Q: What does harmonic phonons (r²SCAN+U+rVV10, with PBEsol+U's Born charges) give for trigonal CrF6KNi (P-31c) (element: Ni)?
A: The RMS displacement of Ni along one axis at 0 K (r2SCAN+U) is 0.0444 Å and the RMS displacement of Ni along one axis at 298 K (r2SCAN+U) is 0.104 Å.